DFT results

formula, space group, system, method, remark, result
gas-phase dissociation Ru(CO)2(tBu-dad)⁻ → Ru(CO)(tBu-dad)⁻ + CO, -, "tBu-dad: 1,4-di-tert-butyl-1,4-diazabutadiene", ωB97M-V//ωB97X-D3(BJ), not checked against measurements, energy of dissociation at 0 K 2.55 eV
unsupported 6-cation-layer (100) slab cleaved from ferroelectric o-ZrO2 (Pca21), -, "polar axis c, 1×2 cell, bare, doped with 1 Sn for Zr per 51 Å² cell, dopants in the middle layers", one-shot HSE06 on r2SCAN+rVV10 orbitals and geometries, not checked against measurements; the doped film is only metastable; the k-mesh can miss a band edge, ionization energy of the surface with the higher vacuum level 8.35 eV; E_vac − E_VBM at the surface with the lower E_vac 8.15 eV; electron affinity of the surface with the higher vacuum level 3.33 eV; electron affinity of the surface with the lower vacuum level 3.13 eV; calculated bandgap (counting any surface states) 5.02 eV
titanium monosilicide, "Pnma, orthorhombic", "Mo solute, rich limits set by the pure elements or spontaneous vacancies, ignoring other compounds", RPBE on r2SCAN geometries, the same calculation in r2SCAN missed its lab check, "Ti-rich equilibrium activation enthalpy of diffusion via V_Ti, with its most stable site as the zero of energy 6.45 eV; Si-rich equilibrium activation enthalpy of diffusion via V_Ti, with its most stable site as the zero of energy 4.97 eV"
reaction CH3* → CH2* + H* on Ru/Si-terminated CsCl-type RuSi(110) precovered with 8.2 CH3 per nm², -, 0.97 nm² cell, rev-vdW-DF2, "the surface itself rearranges; the layer rearranges into a higher form than its reference, and a lower one may exist", "r(C···H) of the scissile bond in the transition structure 1.59 Å; absolute value of the transition-state imaginary frequency, frozen slab 638 cm⁻¹; q_Bader(ads) at the TS -0.85 e; ZPE difference between transition state and initial state -0.14 eV"